Computed values

Within r2SCAN meta-GGA, monoclinic Na₂Mg₂Al(PO₄)₃ (space group C2) is found to have an enthalpy of formation of -2.70 eV/atom.
Zr3NbN4 (space group C2/m) was studied in r2SCAN meta-GGA, where its enthalpy of formation equals -1.74 eV/atom.
Th5Sn3B (space group P63/mcm) was studied in DFT (PBEsol), where its enthalpy of formation equals -0.53 eV/atom.
Within r2SCAN meta-GGA, beta-Ga₂O₃ (space group C2/m) is found to have an enthalpy of formation of -2.09 eV/atom. In the lab, it shows a formation enthalpy of -2.2576 eV/atom (β, monoclinic).
rhombohedral V₂CO (space group R3̄m) was studied in r2SCAN meta-GGA, where its enthalpy of formation equals -1.33 eV/atom.
Within r2SCAN meta-GGA, monoclinic Rb₃HgO(PO₄) (space group Cm) is found to have an enthalpy of formation of -1.85 eV/atom.
Within r2SCAN meta-GGA, tetragonal CaAg₂Si₂ (space group I4/mmm) is found to have an enthalpy of formation of -0.30 eV/atom.
orthorhombic CsYCuTe₃ (space group Cmcm) was studied in optB86b-vdW, where its enthalpy of formation equals -0.97 eV/atom.
Within r2SCANh, trigonal La₁₄Ti₁₂O₄₅ (space group P312) is found to have an enthalpy of formation of -3.65 eV/atom.
monoclinic Li₄MoO₅ (space group Cc) was studied in r2SCAN+U, where its enthalpy of formation equals -2.23 eV/atom.
Within r2SCAN+U, monoclinic Al₂V₄O₁₃ (space group C2/m) is found to have an enthalpy of formation of -2.57 eV/atom.
Within r2SCAN+U, hexagonal LuCuO₂ (space group P6₃/mmc) is found to have an enthalpy of formation of -2.66 eV/atom.
Within r2SCAN meta-GGA, rhombohedral SiB₂S₃ (space group R3̄m) is found to have an enthalpy of formation of -0.55 eV/atom.
Within r2SCAN meta-GGA, Zr7NbN8 (space group Fm-3m) is found to have an enthalpy of formation of -1.84 eV/atom.
hexagonal BaAlSi (space group P6̄m2) was studied in vdW-DF3-opt2, where its enthalpy of formation equals -0.45 eV/atom.
Within r2SCAN+U, orthorhombic Ag₂NiTeO₆ (space group Imma) is found to have an enthalpy of formation of -0.72 eV/atom.
chalcopyrite MgSnSb₂ was studied in HSE06+D3, where its enthalpy of formation equals -0.13 eV/atom.
Ca2TaNbO4F2 (space group Ima2) was studied in r2SCAN meta-GGA, where its enthalpy of formation equals -3.31 eV/atom.
Within HSE06+D3, trigonal MgMo₂(OH)Te₄Br (space group P3m1) is found to have an enthalpy of formation of -0.87 eV/atom.
Within r2SCAN meta-GGA, α-Y₂Si₂O₇ is found to have an enthalpy of formation of -3.50 eV/atom.
tetragonal K₄NaBa (space group P4mm) was studied in revTPSS, where its enthalpy of formation equals 0.03 eV/atom.
Within r2SCAN meta-GGA, monoclinic V₃Mo₃C₅ (space group Cm) is found to have an enthalpy of formation of -0.33 eV/atom.
Within r2SCAN meta-GGA, Ti4NbO5 (space group P4/mmm) is found to have an enthalpy of formation of -2.58 eV/atom.
Rb3Ba2WReSiO12 (space group P-1) was studied in r2SCAN0, where its enthalpy of formation equals -2.47 eV/atom.